First-principles data

Al₄PtIrSr₂ [Amm2] by DFT (r2SCAN) => R(450 nm) 37 %, R(550 nm) 49 %, R(633 nm) 59 %, R(650 nm) 60 %